At the r2SCAN level, nickel replacing silicon (Ni_Si) (next to 1 Ir, 1 Si and 7 Y) in Y2IrSi2 (C2/m, no. 12) (1 in 12) shows a lattice constant a of 10.65 Å, a lattice constant b of 4.187 Å, a lattice constant c of 10.05 Å, a mean distance from the doped site to its 9 nearest neighbours of 2.859 Å and a change in volume per atom of 0.083 %.